DFT results

| compound | symmetry | functional | result |
|---|---|---|---|
| Gd$_2$Pd$_2$In | #127 | r2SCAN meta-GGA | magnitude of the Pd quadrupole coupling constant 191 MHz; highest nuclear quadrupole resonance frequency of palladium 55.5 MHz; electric field gradient V$_{zz}$ at In 7.95 ×10²¹ V/m²; indium electric field gradient (EFG) asymmetry parameter 0.00; magnitude of the In quadrupole coupling constant 148 MHz; highest nuclear quadrupole resonance frequency of indium 24.7 MHz |
| LuSc(BO$_3$)$_2$ | #148 | r2SCAN meta-GGA | magnitude of the Sc quadrupole coupling constant 9.10 MHz; highest nuclear quadrupole resonance frequency of scandium 1.95 MHz; electric field gradient V$_{zz}$ at B 2.75 ×10²¹ V/m²; boron electric field gradient (EFG) asymmetry parameter 0.00; magnitude of the B quadrupole coupling constant 2.70 MHz; highest nuclear quadrupole resonance frequency of boron 1.35 MHz |
| C$_{17}$H$_{10}$F$_6$N$_2$NiOS$_2$ | #2 | r²SCAN+rVV10 | magnitude of the O quadrupole coupling constant 10.9 MHz; highest nuclear quadrupole resonance frequency of oxygen 3.27 MHz |
| CaSc2Cu3 | P4/mmm | r2SCAN meta-GGA | magnitude of the Sc quadrupole coupling constant 7.63 MHz; highest nuclear quadrupole resonance frequency of scandium 1.63 MHz |